According to r²SCAN+rVV10 on r²SCAN geometries, the recoil ejection of GeH from the surface of SH + H on Ge(100)-(2×1), one each per dimer, SH same-side along the row (entire GeH fragment knocked perpendicularly away from the surface, initially held by 3 Ge–Ge bonds with its Ge atom 2.34 Å lower than the highest atom, lateral cell area 1.28 nm², 0 K) (remark: the same calculation in r2SCAN missed its lab check on differences between elements' cohesive energies) has an unrelaxed removal energy of neutral GeH (all atoms fixed) of 5.81 eV.
At the PBEsol on r²SCAN geometries level, the recoil ejection of HfBr2 from the surface of amorphous HfO2 with 6.7 OH per nm², then modified (OH replaced by Br: 6.7 per nm²) (kick along the outward normal to the group HfBr2 as a whole, which has 2 Hf-O and 1 Hf-Br bonds to the surface and whose Hf lies 2.07 Å below the highest atom, 1.19 nm² cell at 0 K) (remark: not checked against measurements; a learned potential made the glass) shows an unrelaxed removal energy of neutral HfBr2 (all atoms fixed) of 11.66 eV.